Calculated properties

Formula	Case	Theory	Remark	Result
amorphous In-Ga-Zn oxide (In:Ga:Zn = 1:3:6)	O atom (of a hydroxyl; neighbours Zn at 1.97 Å (which has 4 O), Zn at 2.10 Å (3 O), Zn at 2.12 Å (4 O); H at 0.973 Å; 0.97 Å from the defect) at interstitial H (charge -1; as a hydroxyl; nearest metals Zn at 2.6 Å, Zn at 2.7 Å, Zn at 2.9 Å, Ga at 3.0 Å and In at 3.2 Å)	r²SCAN ΔSCF	a learned potential made the glass; it may ionize in a larger cell; metals trap two of the electrons, and in HSE06 such forms are almost never as stable as charge +1; without the cell's charged background, about 0.2 eV higher per unit of positive charge	XPS chemical shift ΔE_b of the O 1s level relative to its mean in the defect-free film 0.64 eV
TMS-functionalized α-cristobalite SiO2(101) with 2.4 O-TMS and 2.4 OH per nm²	surface Si atom (bonded to O and 2 C, and to Si of the adsorbate; 1.4 Å below the adsorbate-free surface's top heavy atom) beside reacted SiCl2 (turned into CH3Cl2Si (with CH3 from the slab, on Si)), adsorbate coverage of 0.61 per nm²	r²SCAN on r²SCAN+rVV10 geometries	one of several forms of this termination; other products may be lower	ground-state Bader charge of Si 2.46 e; Si Bader charge (core-hole state, incl. hole charge) 1.34 e
reaction Ir(Me-amd)(CO)2* → Ir(CO)2* + Me-amd* on Ir(111) precovered with 15.5 Zn per nm²	1.61 nm² cell, Me-amd: N,N'-dimethylacetamidinate	RPBE//rev-vdW-DF2	DFT didn't follow the whole path	TS energy vs. gas-phase reactant 0.99 eV; change in apparent activation energy relative to the clean surface, both measured from the gas phase 1.64 eV
orthorhombic (Pca2_1) Hf0.5Zr0.5O2(001) ferroelectric capacitor with Mo(110) electrodes at zero bias	8 cation planes thick, ordered alloy, bcc Mo strained to fit the film, abrupt single-domain model, polarization counted from cubic fluorite, with Sc in place of all the outermost cations and 1/2 O removed for each outermost cation at its top interface, polarized away from the top interface, planes counted from the interface that the polarization points away from	r²SCAN+rVV10	not checked against measurements	mean cation Bader charge q_Bader in cation plane 7 2.66 e; mean cation Bader charge q_Bader in cation plane 8 2.30 e